When polar orthorhombic (Pca21) ZrO2 with Lu on 6.25% of the cation sites and compensating vacancies on 1.56% of the O sites (film orientation (001), +2% biaxial strain, Zr30Lu2O63 simulation cell, one quasi-random structure) is calculated with PBEsol (remark: not checked against measurements), the mean static permittivity (at fixed strain) is 28.6, the static permittivity normal to the film (at fixed strain) is 29.7, the mean optical permittivity is 5.42, the static permittivity along the long axis a (at fixed strain) is 23.7, the static permittivity along b (at fixed strain) is 32.4 and the static permittivity along the polar axis c (at fixed strain) is 29.7. When monoclinic (P21/c) ZrO2 with Al on 6.25% of the cation sites and W on 3.12% of the cation sites (stress-free, one quasi-random Zr29Al2WO64 cell) is calculated with r²SCAN+rVV10, the mean static permittivity (at fixed strain) is 20.0, the lowest principal static permittivity (at fixed strain) is 16.3, the middle principal static permittivity (at fixed strain) is 20.8 and the highest principal static permittivity (at fixed strain) is 22.8. When O-deficient, Ba-doped monoclinic HfO2 (P21/c), 6.25% of cation sites holding Ba and 3.12% of O sites empty for charge neutrality (stress-free, Hf30Ba2O62 SQS supercell, one configuration) is calculated with PBEsol, the mean static permittivity (at fixed strain) is 19.3, the lowest principal static permittivity (at fixed strain) is 16.4, the middle principal static permittivity (at fixed strain) is 19.3 and the highest principal static permittivity (at fixed strain) is 22.2. When monoclinic (P21/c) ZrO2 with Ta on 12.5% of the cation sites and compensating vacancies on 3.12% of the cation sites (stress-free, one quasi-random Zr27Ta4O64 cell) is calculated with HSE06, the mean static permittivity (at fixed strain) is 20.2, the lowest principal static permittivity (at fixed strain) is 16.8, the middle principal static permittivity (at fixed strain) is 20.8 and the highest principal static permittivity (at fixed strain) is 22.9. When an anatase cell of 8 TiO2 units with indium replacing 2 of the titanium atoms and 2 H in the interstices (most stable configuration found, cell and ions fully relaxed, P1 symmetry, ideal anatase axes (a ≤ b), single-domain response at fixed strain, T = 0 K) is calculated with PBEsol (remark: the same calculation in r2SCAN+rVV10 missed its lab check), the mean static permittivity is 41.5, the static permittivity along a is 32.3, the static permittivity along b is 70.7 and the static permittivity along c is 21.6. We ran PBEsol on Zr-doped m-HfO2 (P21/c, 75% of cation sites) with layer-by-layer dopant filling of adjacent cation planes normal to the polar phase's c axis (fully relaxed Zr24Hf8O64 supercell) and found that its mean static permittivity (at fixed strain) is 20.0, its lowest principal static permittivity (at fixed strain) is 16.4, its middle principal static permittivity (at fixed strain) is 20.8 and its highest principal static permittivity (at fixed strain) is 22.9. When tetragonal-phase ZrO2 with space group P42/nmc (coherent with the (111) plane of the polar phase at +1% biaxial strain, in its own most stable orientation) is calculated with PBEsol (remark: the same calculation in r2SCAN+rVV10 missed its lab check), the mean static permittivity (at fixed strain) is 56.5, the static permittivity normal to the film (at fixed strain, with its fourfold axis at about 55° to the film's normal) is 42.4, the lowest principal static permittivity (at fixed strain) is 19.0, the middle principal static permittivity (at fixed strain) is 57.3 and the highest principal static permittivity (at fixed strain) is 93.1. When O-deficient, Ba-doped monoclinic Hf0.5Zr0.5O2 (P21/c), 3.12% of cation sites holding Ba and 1.56% of O sites empty for charge neutrality (stress-free, Zr16Hf15BaO63 SQS supercell, one configuration) is calculated with r²SCAN+rVV10, the mean static permittivity (at fixed strain) is 18.9, the lowest principal static permittivity (at fixed strain) is 15.6, the middle principal static permittivity (at fixed strain) is 20.1 and the highest principal static permittivity (at fixed strain) is 20.9. We ran HSE06 on monoclinic (P21/c) ZrO2 with Ge on 3.12% of the cation sites and uncompensated vacancies on 3.12% of the O sites (stress-free, one quasi-random Zr31GeO62 cell) (remark: not checked against measurements) and found that its mean static permittivity (at fixed strain) is 19.1, its mean optical permittivity is 4.69, its lowest principal static permittivity (at fixed strain) is 16.4, its middle principal static permittivity (at fixed strain) is 19.6 and its highest principal static permittivity (at fixed strain) is 21.4. When BaTiO3 perovskite (2 Ta_Ti + 1 Ba vacancy per 8 f.u.) (energetically preferred among the configurations studied, no residual stress, space group No. 8 (Cm), a ≤ b ≤ c (pseudocubic), monodomain at 0 K with strain held fixed) is calculated with r²SCAN+rVV10 with PBEsol's Born charges and ε∞ (remark: this method missed its lab check; the cell is polar, so this may be a frozen ferroelectric's response), the mean static permittivity is 92.2, the static permittivity along a is 110, the static permittivity along b is 110 and the static permittivity along c is 55.6. When tetragonal (P42/nmc) HfO2 with Y on 12.5% of the cation sites and compensating vacancies on 3.12% of the O sites, with the dopants clustered on neighbouring sites (fully relaxed Hf28Y4O62 supercell) is calculated with LDA (remark: the same calculation in r2SCAN+rVV10 missed its lab check; the cell is held, and may deform if free; linear only in small fields; functionals disagree widely), the mean static permittivity (at fixed strain) is 65.1, the lowest principal static permittivity (at fixed strain) is 21.0, the middle principal static permittivity (at fixed strain) is 42.5 and the highest principal static permittivity (at fixed strain) is 131.8. When polar orthorhombic (Pca21) Hf0.5Zr0.5O2 with Ba on 3.12% of the cation sites and compensating vacancies on 1.56% of the O sites ((111) film at 0% biaxial strain, one quasi-random Zr16Hf15BaO63 cell) is calculated with r²SCAN+rVV10 (remark: not checked against measurements), the mean static permittivity (at fixed strain) is 23.2, the static permittivity normal to the film (at fixed strain) is 23.3, the mean optical permittivity is 4.88, the static permittivity along the long axis a (at fixed strain) is 20.5, the static permittivity along b (at fixed strain) is 24.3 and the static permittivity along the polar axis c (at fixed strain) is 24.9. We ran PBEsol on perovskite SrHfO3 with 1 Mg for Hf and 2 Ta for Hf in 8 formula units (lowest arrangement found, stress-free, space group P-1, pseudocubic axes a ≤ b ≤ c, single domain at 0 K and fixed strain) (remark: the same calculation in r2SCAN+rVV10 missed its lab check) and found that its mean static permittivity is 33.8, its static permittivity along a is 34.6, its static permittivity along b is 34.5 and its static permittivity along c is 32.2. We ran r²SCAN+rVV10 on polar orthorhombic (Pca21) HfO2 with Yb on 6.25% of the cation sites and compensating vacancies on 1.56% of the O sites (stress-free, Hf30Yb2O63 SQS supercell, one configuration) and found that its mean static permittivity (at fixed strain) is 20.8, its static permittivity along the long axis a (at fixed strain) is 18.5, its static permittivity along b (at fixed strain) is 22.1 and its static permittivity along the polar axis c (at fixed strain) is 21.7. When Ce-substituted Hf0.5Zr0.5O2 (monoclinic, P21/c) with a Ce cation fraction of 12.5% (lattice-matched to the polar phase's (001) plane under +2% biaxial strain, own minimum-energy orientation, cation disorder from a single Hf14Zr14Ce4O64 SQS) is calculated with LDA (remark: not checked against measurements), the mean static permittivity (at fixed strain) is 20.2, the static permittivity normal to the film (at fixed strain, with its long axis in the film's plane and its twofold axis in the film's plane) is 22.8, the mean optical permittivity is 5.40, the lowest principal static permittivity (at fixed strain) is 17.6, the middle principal static permittivity (at fixed strain) is 20.2 and the highest principal static permittivity (at fixed strain) is 22.8. We ran r²SCAN+rVV10 on Te-substituted HfO2 (monoclinic, P21/c) with a Te cation fraction of 12.5% (stress-free, Hf28Te4O64 SQS supercell, one configuration) and found that its mean static permittivity (at fixed strain) is 21.0, its lowest principal static permittivity (at fixed strain) is 17.8, its middle principal static permittivity (at fixed strain) is 21.4 and its highest principal static permittivity (at fixed strain) is 23.8.